PBE0@PBE gives a sheet of ordered PbS0.5Se0.5 (remark: doubtful) an ionization energy of 4.9 eV.
DFT-PBEsol gives CuGe2SrZn in I-4m2, tetragonal (+0.75% biaxial strain in the (001) plane) (remark: doubtful) a mean in-plane normal stress in the tension-positive convention of 1.116 GPa.
PET-OMAD-S (machine-learned potential) gives ordered AlP0.5As0.5 in P-4m2, tetragonal a K_0 of 76 GPa.
DFT-PBE gives ScPb2NbO6 in Pmm2 (-3% biaxial strain in the (010) plane) a m_h* (harmonic average over directions) of 0.446 m₀.
RPBE predicts that Y2Sc2InN5 in R3m has a m_h* (harmonic average over directions) of 0.433 m₀.
DFT-PBEsol gives ordered Ge0.1Si0.9 in I-4, tetragonal (-2.4% biaxial strain in the (001) plane) a lattice constant a of 8.415 Å, a cell parameter along the c axis of 5.555 Å, a ρ of 2.747 g/cc, a mean NN distance of 2.334 Å, a minimum first-shell coordination distance d_min of Si of 2.329 Å and a first-shell Si bond distance (max.) of 2.373 Å.
DFT (LDA) predicts that a sheet of ClOV (+2.4% biaxial strain in its plane) has a vacuum work function of 5.5 eV.
DFT (r2SCAN) predicts that CaMg2Pb in P4/mmm, tetragonal has a calculated electronic band gap of 0.0 eV.
HSEsol gives AsIn6P4Sb in C2, monoclinic a calculated electronic band gap of 0.6 eV.
HSE06@PBE predicts that a sheet of Sb2SeTe2 (+0.5% biaxial strain in its plane) (remark: doubtful) has an electron affinity χ of 4.1 eV.
DFT-PBE gives Ga7YP8 in P3m1 a formation enthalpy of -0.5 eV/atom.
BLYP predicts that a sheet of F2Li has a calculated electronic band gap of 0.0 eV.
DFT-PBE gives a sheet of PtSe4Sn (-1.2% uniaxial strain in its plane, at right angles to a shortest lattice vector) an ionization energy of 5.5 eV.
Stillinger-Weber (force field) gives CdHgTe3Zn in P3m1, trigonal a mean atomic volume of 32 Å³ per atom.
DFT-PBE gives Ba2O9SrTi3 in P3m1, trigonal a K_0 of 103 GPa.
DFT (LDA) gives CrN2Ta in P4/mmm, tetragonal (+4.5% biaxial strain in the (001) plane, other dimensions held) a net magnetic moment μ of 0.6 Bohr magnetons per atom.
DFT (LDA) gives MnNi9Pt2 in P-3m1, trigonal a net magnetic moment μ of 0.7 Bohr magnetons per atom.
PW91+SOC predicts that body-centered cubic Mo (at 4.5 GPa) has an electronic density of states near the Fermi level (within about 0.2 eV) of 0.619 states/eV per atom and an average v_F of 7.984 10⁵ m/s.
PBE+D3(BJ) predicts that AgBiClP in Pmn21, orthorhombic (-1.5% uniaxial strain along [100]) has an E_strain of 0.917 meV/atom and a uniaxial stress (+ tensile, − compressive) of -0.844 GPa.
SevenNet-l3i5 (machine-learned potential) predicts that Al2LuO6Y in P-3m1, trigonal has a formation enthalpy of -3.3 eV/atom.
vdW-DF gives AuCuMg2Si2 in F222, orthorhombic a mean atomic volume of 18 Å³ per atom.
DFT (LDA) predicts that CaMoO6SrZr in Pmmm, orthorhombic has an electronic density of states near the Fermi level (within about 0.2 eV) of 0.316 states/eV per atom.
DFT (r2SCAN) gives AlInN4ScY in Cm, monoclinic a mean atomic volume of 12 Å³ per atom.
rev-vdW-DF2 gives CdO2Sn in P4/nmm, tetragonal a mean atomic volume of 20 Å³ per atom.